DFT results

* bilayer of α-In2Se3-type Ga2S3 (fourfold side up) on α-In2Se3-type Ga2S3 (fourfold side down) sliding from AbBcA BcAaB to AbBcA CaBbC stacking, stacking written from the bottom layer up, anion sites capitalized: r2SCAN+rVV10 (remark: not checked against measurements; a change to the β form may be easier than sliding) sliding barrier (out of AbBcA BcAaB stacking) 17.03 meV per unit cell, sliding barrier per area (out of AbBcA BcAaB stacking) 1.523 meV/Å², sliding barrier (out of AbBcA CaBbC stacking) 12.89 meV per unit cell